Within r²SCAN+rVV10, one HF molecule in a-SiO₂ with OH:Si = 1:6 (Si₃₆O₇₅H₆ cell) (at rest in the deepest energy well of a single cell, centered 2.51 Å from the closest atom of the undisturbed matrix, with a closest contact of 1.81 Å between H and O) (remark: the glass is a bond-switching model) is found to have a q_Bader(molecule) of -0.02 e, a length of the intramolecular bond (r_intra) of 0.950 Å, a greatest distance moved by any atom of the glass of 0.91 Å and an energy cost of deforming the glass of 0.11 eV.